First-principles data

C15H12FN3O (space group P21)
functional: r2SCAN+rVV10 shifted to the HSE06 gap
absorption threshold for vertical transitions at α = 1 μm⁻¹: 4.14 eV
calculated energy difference ΔE (absorption onset minus band gap): 0.46 eV
absorption threshold for vertical transitions at α = 10 μm⁻¹: 4.22 eV
α_dir(589 nm): 0.00 per μm
η_max of an ideal 0.5 μm thick solar cell (direct transitions only): 0.3 %

Y2O2(CO3) (space group Ama2)
functional: r2SCAN shifted to the HSE06 gap
absorption threshold for vertical transitions at α = 1 μm⁻¹: 6.51 eV
calculated energy difference ΔE (absorption onset minus band gap): 0.35 eV
absorption threshold for vertical transitions at α = 10 μm⁻¹: 7.22 eV
α_dir(589 nm): 0.00 per μm
η_max of an ideal 0.5 μm thick solar cell (direct transitions only): 0.0 %

C11H11ClN2O6S (space group P-1)
functional: r2SCAN+rVV10 shifted to the HSE06 gap
absorption threshold for vertical transitions at α = 1 μm⁻¹: 4.40 eV
calculated energy difference ΔE (absorption onset minus band gap): 0.16 eV
absorption threshold for vertical transitions at α = 10 μm⁻¹: 4.49 eV
α_dir(589 nm): 0.00 per μm
η_max of an ideal 0.5 μm thick solar cell (direct transitions only): 0.0 %

Ga4Sb2O9 (space group Pbam)
functional: r2SCAN shifted to the HSE06 gap
absorption threshold for vertical transitions at α = 1 μm⁻¹: 4.60 eV
calculated energy difference ΔE (absorption onset minus band gap): 0.55 eV
absorption threshold for vertical transitions at α = 10 μm⁻¹: 4.98 eV
α_dir(589 nm): 0.00 per μm
η_max of an ideal 0.5 μm thick solar cell (direct transitions only): 0.0 %

H6Si2O (space group P212121)
functional: r2SCAN+rVV10 shifted to the HSE06 gap
absorption threshold for vertical transitions at α = 1 μm⁻¹: 6.80 eV
calculated energy difference ΔE (absorption onset minus band gap): 0.17 eV
absorption threshold for vertical transitions at α = 10 μm⁻¹: 7.46 eV
α_dir(589 nm): 0.00 per μm
η_max of an ideal 0.5 μm thick solar cell (direct transitions only): 0.0 %

C12H15Cl2CoN4O (space group P-1)
functional: r2SCAN+rVV10 shifted to the HSE06 gap
absorption threshold for vertical transitions at α = 1 μm⁻¹: 4.06 eV
calculated energy difference ΔE (absorption onset minus band gap): 0.01 eV
absorption threshold for vertical transitions at α = 10 μm⁻¹: 4.12 eV
α_dir(589 nm): 0.00 per μm
η_max of an ideal 0.5 μm thick solar cell (direct transitions only): 0.0 %

Na3Ho2ErS6 (space group C2/m)
functional: r2SCAN shifted to the HSE06 gap
remark: 4f levels left out
absorption threshold for vertical transitions at α = 1 μm⁻¹: 4.09 eV
calculated energy difference ΔE (absorption onset minus band gap): 0.86 eV
absorption threshold for vertical transitions at α = 10 μm⁻¹: 4.15 eV
α_dir(589 nm): 0.00 per μm
η_max of an ideal 0.5 μm thick solar cell (direct transitions only): 0.0 %

Zn2(O2)F4 (space group C2/m)
functional: r2SCAN+rVV10 shifted to the HSE06 gap
absorption threshold for vertical transitions at α = 1 μm⁻¹: 5.08 eV
calculated energy difference ΔE (absorption onset minus band gap): 0.07 eV
absorption threshold for vertical transitions at α = 10 μm⁻¹: 5.12 eV
α_dir(589 nm): 0.00 per μm
η_max of an ideal 0.5 μm thick solar cell (direct transitions only): 0.0 %

NaSr2InCl6 (space group R3)
functional: r2SCAN+rVV10 shifted to the HSE06 gap
absorption threshold for vertical transitions at α = 1 μm⁻¹: 4.41 eV
calculated energy difference ΔE (absorption onset minus band gap): 0.01 eV
absorption threshold for vertical transitions at α = 10 μm⁻¹: 4.71 eV
α_dir(589 nm): 0.00 per μm
η_max of an ideal 0.5 μm thick solar cell (direct transitions only): 0.0 %

BaCu(SeO3)2 (space group P21/c)
functional: r2SCAN shifted to the HSE06 gap
absorption threshold for vertical transitions at α = 1 μm⁻¹: 4.26 eV
calculated energy difference ΔE (absorption onset minus band gap): 0.76 eV
absorption threshold for vertical transitions at α = 10 μm⁻¹: 4.50 eV
α_dir(589 nm): 0.00 per μm
η_max of an ideal 0.5 μm thick solar cell (direct transitions only): 0.0 %

C9H12Cl2NO4P (space group P-1)
functional: r2SCAN+rVV10 shifted to the HSE06 gap
absorption threshold for vertical transitions at α = 1 μm⁻¹: 3.45 eV
calculated energy difference ΔE (absorption onset minus band gap): 0.01 eV
absorption threshold for vertical transitions at α = 10 μm⁻¹: 3.50 eV
α_dir(589 nm): 0.00 per μm
η_max of an ideal 0.5 μm thick solar cell (direct transitions only): 1.5 %

C12H14N2O3S (space group P-1)
functional: r2SCAN+rVV10 shifted to the HSE06 gap
absorption threshold for vertical transitions at α = 1 μm⁻¹: 3.67 eV
calculated energy difference ΔE (absorption onset minus band gap): 0.34 eV
absorption threshold for vertical transitions at α = 10 μm⁻¹: 3.96 eV
α_dir(589 nm): 0.00 per μm
η_max of an ideal 0.5 μm thick solar cell (direct transitions only): 0.7 %

TlHgScBr6 (space group P312)
functional: r2SCAN+rVV10 shifted to the HSE06 gap
absorption threshold for vertical transitions at α = 1 μm⁻¹: 2.90 eV
calculated energy difference ΔE (absorption onset minus band gap): 0.21 eV
absorption threshold for vertical transitions at α = 10 μm⁻¹: 3.76 eV
α_dir(589 nm): 0.00 per μm
η_max of an ideal 0.5 μm thick solar cell (direct transitions only): 5.2 %

Y6MgSn2S14 (space group P3)
functional: r2SCAN shifted to the HSE06 gap
absorption threshold for vertical transitions at α = 1 μm⁻¹: 3.00 eV
calculated energy difference ΔE (absorption onset minus band gap): 0.15 eV
absorption threshold for vertical transitions at α = 10 μm⁻¹: 3.62 eV
α_dir(589 nm): 0.00 per μm
η_max of an ideal 0.5 μm thick solar cell (direct transitions only): 4.6 %

Re4Xe3O10F14 (space group P-1)
functional: r2SCAN+rVV10 shifted to the HSE06 gap
absorption threshold for vertical transitions at α = 1 μm⁻¹: 3.73 eV
calculated energy difference ΔE (absorption onset minus band gap): 0.48 eV
absorption threshold for vertical transitions at α = 10 μm⁻¹: 3.91 eV
α_dir(589 nm): 0.00 per μm
η_max of an ideal 0.5 μm thick solar cell (direct transitions only): 0.7 %

MnBr2·4H2O (space group P21/c)
functional: r2SCAN+U+rVV10 shifted to the HSE06 gap
absorption threshold for vertical transitions at α = 1 μm⁻¹: 5.57 eV
calculated energy difference ΔE (absorption onset minus band gap): 0.61 eV
absorption threshold for vertical transitions at α = 10 μm⁻¹: 6.31 eV
α_dir(589 nm): 0.00 per μm
η_max of an ideal 0.5 μm thick solar cell (direct transitions only): 0.0 %

AuAlS2 (space group Cmme)
functional: r2SCAN+rVV10 shifted to the HSE06 gap
absorption threshold for vertical transitions at α = 1 μm⁻¹: 3.31 eV
calculated energy difference ΔE (absorption onset minus band gap): 0.25 eV
absorption threshold for vertical transitions at α = 10 μm⁻¹: 3.68 eV
α_dir(589 nm): 0.00 per μm
η_max of an ideal 0.5 μm thick solar cell (direct transitions only): 2.1 %

C25H32N2O7 (space group P1)
functional: r2SCAN+rVV10 shifted to the HSE06 gap
absorption threshold for vertical transitions at α = 1 μm⁻¹: 5.14 eV
calculated energy difference ΔE (absorption onset minus band gap): 0.00 eV
absorption threshold for vertical transitions at α = 10 μm⁻¹: 5.31 eV
α_dir(589 nm): 0.00 per μm
η_max of an ideal 0.5 μm thick solar cell (direct transitions only): 0.0 %

Rb2TaSeCl5 (space group I4mm)
functional: r2SCAN+rVV10 shifted to the HSE06 gap
absorption threshold for vertical transitions at α = 1 μm⁻¹: 3.30 eV
calculated energy difference ΔE (absorption onset minus band gap): 0.47 eV
absorption threshold for vertical transitions at α = 10 μm⁻¹: 3.36 eV
α_dir(589 nm): 0.00 per μm
η_max of an ideal 0.5 μm thick solar cell (direct transitions only): 2.8 %

CsPaUO6 (space group Imma)
functional: r2SCAN shifted to the HSE06 gap
absorption threshold for vertical transitions at α = 1 μm⁻¹: 4.38 eV
calculated energy difference ΔE (absorption onset minus band gap): 0.52 eV
absorption threshold for vertical transitions at α = 10 μm⁻¹: 4.59 eV
α_dir(589 nm): 0.00 per μm
η_max of an ideal 0.5 μm thick solar cell (direct transitions only): 0.0 %

KCuO2 (space group Cmcm)
functional: r2SCAN shifted to the HSE06 gap
absorption threshold for vertical transitions at α = 1 μm⁻¹: 3.54 eV
calculated energy difference ΔE (absorption onset minus band gap): 0.56 eV
absorption threshold for vertical transitions at α = 10 μm⁻¹: 4.33 eV
α_dir(589 nm): 0.00 per μm
η_max of an ideal 0.5 μm thick solar cell (direct transitions only): 0.9 %

CsNaZrCl6 (space group P-31c)
functional: r2SCAN+rVV10 shifted to the HSE06 gap
absorption threshold for vertical transitions at α = 1 μm⁻¹: 5.23 eV
calculated energy difference ΔE (absorption onset minus band gap): 0.03 eV
absorption threshold for vertical transitions at α = 10 μm⁻¹: 5.37 eV
α_dir(589 nm): 0.00 per μm
η_max of an ideal 0.5 μm thick solar cell (direct transitions only): 0.0 %

ErBr3 (space group C2/m)
functional: r2SCAN+rVV10 shifted to the HSE06 gap
remark: 4f levels left out
absorption threshold for vertical transitions at α = 1 μm⁻¹: 5.32 eV
calculated energy difference ΔE (absorption onset minus band gap): 0.40 eV
absorption threshold for vertical transitions at α = 10 μm⁻¹: 5.54 eV
α_dir(589 nm): 0.00 per μm
η_max of an ideal 0.5 μm thick solar cell (direct transitions only): 0.0 %

C6H14F2MoN2O4 (space group C2/c)
functional: r2SCAN+rVV10 shifted to the HSE06 gap
absorption threshold for vertical transitions at α = 1 μm⁻¹: 4.39 eV
calculated energy difference ΔE (absorption onset minus band gap): 0.03 eV
absorption threshold for vertical transitions at α = 10 μm⁻¹: 4.74 eV
α_dir(589 nm): 0.00 per μm
η_max of an ideal 0.5 μm thick solar cell (direct transitions only): 0.0 %